Simulation summary

Calculations on a W_{Mo}-C_{S} pair in molybdenite (molybdenum disulfide) (P63/mmc) (2H polytype, at the measured lattice, charge 0, Cs symmetry) with DFT-r2SCAN yield a d(C–W) at the defect of 2.017 Å and a total magnetic moment (spin contribution) of 0 Bohr magnetons.
With ωB97M-V//ωB97X-D3(BJ), we obtain for Ir(CH3)3F3 + Al(CH3)3 → Ir(CH3)4F2 + Al(CH3)2F (gas-phase ligand exchange) an Eckart tunnelling factor κ at 100 °C for the highest TS of 1, an Eckart tunnelling factor κ at 200 °C for the highest TS of 1, an Eckart tunnelling factor κ at 300 °C for the highest TS of 1 and an Eckart tunnelling factor κ at 400 °C for the highest TS of 1.
With LAK on r2SCAN geometries, we obtain for an O atom (bonded to 3 In and 1 Zn; 3.00 Å from the defect) (the lower in coupling of 2 such) at an O vacancy (charge +2; the missing O was bonded to 1 In and 2 Zn; nearest metals In at 2.2 Å, Zn at 2.3 Å, Zn at 2.5 Å, In at 3.2 Å and In at 3.7 Å) in amorphous ternary oxide containing indium and zinc in a mole ratio of 5 to 1 (remark: such values missed their lab check; a learned potential made the glass) an oxygen-17 quadrupolar coupling C_Q of 1.81 MHz.
With rev-vdW-DF2, we obtain for the sublimation 2 Zn(C4H7)2(s) → Zn2C16H28(g) (C4H7 has SMILES [CH-]=C(C)C) (chain structure, space group P21, 16 formula units per primitive cell) (remark: this method missed its lab check on differences between like compounds; this functional's sublimation energies depend on the pseudopotentials) a sublimation energy at 0 K without ZPE of 142.6 kJ/mol and an enthalpy of sublimation at 298 K, estimated as the static sublimation energy minus 2RT of 137.6 kJ/mol.
With DFT-PBEsol, we obtain for Pd migration by the interstitial mechanism in HfSiO4 (I41/amd) (path: the lowest for long-range travel along one line, charge 0) (remark: not checked against measurements) a lowest eigenvalue of the saddle-point elastic dipole tensor relative to the orientation-averaged ground state (positive for lattice expansion) of -3.3 eV, an intermediate principal value of the saddle-point elastic dipole tensor relative to the orientation-averaged ground state (positive = expansive) of -1.5 eV and a largest eigenvalue of ΔP_ij = P_ij(saddle) − ⟨P_ij(ground state)⟩ averaged over orientations (positive for lattice expansion) of 2.3 eV.
With G0W0@ωB97X-D3(BJ)//ωB97X-D3(BJ), we obtain for gaseous GaMe2(hmds) (name: (bis(trimethylsilyl)amido)dimethylgallium) (remark: not checked against measurements) a BE of occupied level 14 (levels counted from the highest, degeneracies grouped) of 16.2 eV, a BE of occupied level 15 (levels counted from the highest, degeneracies grouped) of 21.8 eV, a BE of occupied level 16 (levels counted from the highest, degeneracies grouped) of 21.9 eV, a BE of occupied level 17 (levels counted from the highest, degeneracies grouped) of 21.9 eV, a BE of occupied level 18 (levels counted from the highest, degeneracies grouped) of 22.4 eV and a BE of occupied level 19 (levels counted from the highest, degeneracies grouped) of 22.8 eV.
Calculations on Rh(C2H4)2(acac) on Rh(211) with 7.9 O atoms nm⁻² preadsorbed (1.78 nm² cell, acac: acetylacetonate) with rev-vdW-DF2 (remark: this method missed its lab check on clean surfaces; the surface itself rearranges) yield an adsorption energy (negative values indicate binding) of -1.65 eV.
Calculations on an O atom (bonded to 3 In and 1 Ga; 3.41 Å from the defect) at interstitial H (charge +1; as a hydroxyl; nearest metals Ga at 2.4 Å, In at 2.6 Å, In at 2.7 Å, In at 3.4 Å and In at 3.6 Å) in amorphous In-Ga oxide (In:Ga = 3:1) with LAK on r2SCAN geometries (remark: such values missed their lab check; a learned potential made the glass) yield an oxygen-17 quadrupolar coupling C_Q of -1.57 MHz.
With DD-PBE0 on HSE06 geometries, we obtain for Te on P's site next to a vacancy of Ga in zinc-blende GaP (F-43m) (charge +1, spin 3/2, about C3v symmetry, nucleus: P with 3 Ga at 2.35 to 2.37 Å, with the most spin, mean of 3 alike) (remark: the ground state is unsure) a Voronoi spin population of the atom of 0.594 electrons.
Calculations on K_{Ga} in beta-gallium oxide (charge +2, spin 2, on the Ga site with 4 O at a mean 1.84 Å, about C1 symmetry, nucleus: Ga with 6 O at 1.87 to 2.10 Å, 5.03 Å from the atom with the most spin) with r2SCAN on HSE06 geometries (remark: a lower, rearranged state exists; the ground state is unsure) yield a nuclear quadrupole coupling constant (NQCC) of gallium-69 of -24.8 MHz and a Voronoi spin population of the atom of -0.010 electrons.
With r2SCAN ΔSCF on r2SCAN+rVV10 geometries, we obtain for a W atom (in CH3F4W; bonded to 4 F and C, and to O of the surface) of the adsorbed product of the step O-WF5* + AlMe3 → O-WMeF4* + AlMe2F (earlier: WF6 binds at O-H and loses F as HF) on OH-terminated α-cristobalite SiO2(101) bearing 4.9 single Si–OH groups per square nanometer (coverage 0.61 per nm²) (remark: not checked against measurements; the product may have lower forms; less sure, as electrons probably drifted into a level that the hole pulls down; less sure for a transition metal in a compound) a W 4f7/2 CLS relative to W coordinated to 6 F in an isolated WF6 molecule of -2.80 eV and a final-state effect on the W 4f7/2 core-electron binding energy shift from W bonded to 6 F in gaseous WF6 of -1.39 eV.
Calculations on a single C adatom on Al(110) with r2SCAN+rVV10 yield a shortest distance to an Al atom at the transition state of the lowest-barrier hop of 1.97 Å, a height h at the TS of the most favorable hop, above the top atom of the clean surface of 0.13 Å, a net Bader charge at the saddle point of the lowest-energy hopping path of -3.08 e and an absolute Hirshfeld spin moment of the adatom at the saddle point of the easiest hop of 0.00 Bohr magnetons.
Calculations on Ag on Ga's site in wurtzite GaN (P63mc) (charge 0, spin 1, about Cs symmetry, nucleus: Ga with 4 N at 1.92 to 1.96 Å, 3.86 Å from the atom with the most spin, mean of 2 alike) with DFT-HSE06 (remark: the isotropic part lacks core polarization) yield a smallest-magnitude principal value of the ⁶⁹Ga hyperfine tensor of -9.34 MHz, a middle principal value of A(⁶⁹Ga) by magnitude of -12.7 MHz and a ⁶⁹Ga A-tensor eigenvalue of largest magnitude of -13.3 MHz.
With r2SCAN on HSE06 geometries, we obtain for a F_{i}-Te_{Si} pair in diamond cubic silicon (Fd-3m) (charge 0, spin 1/2, about C3v symmetry, nucleus: Si with 4 Si at 2.35 to 2.36 Å, 5.78 Å from the atom with the most spin, mean of 3 alike) (remark: the cell is far too small for this state; sensitive to the k-mesh; rough, as it's sensitive to the k-mesh; the isotropic part lacks core polarization) a Si-29 contact hyperfine constant of -23.0 MHz and an axial spin-dipolar term b of the ²⁹Si A-tensor (A∥ = a_iso + 2b) of -0.35 MHz.
Calculations on Pt_{Zr} in monoclinic zirconia (P21/c) (net spin 0 μB at charge 0 and 1 μB at charge -1) with DFT-r2SCAN (remark: one charge is never the lowest (negative U); the host also self-traps holes; such energies were too low in their lab check) yield a vertical emission energy for radiative hole capture at charge state -1 of 1.38 eV and a vertical excitation energy from the VBM to the defect level, initial charge state 0 of 3.88 eV.
With DFT-r2SCAN, we obtain for a solute Sn atom at the coincidence boundary between the (0001) faces of Ru and Ti (one solute atom per 1.01 nm², matched at 16:13 surface cells, rotated by 13.9°, Ti strained by 2.2% and 2.2%) (remark: this method missed its lab check; an idealized interface, with no sites tried inside the Ti; the conductor would break within itself first) a solute-induced change in the work of separation per solute atom in the Rice-Wang model, solute on the Ti side after fracture (negative = embrittling) of -1.01 eV and a Δ(2γ_int), solute on the Ti fracture surface of -0.16 J/m².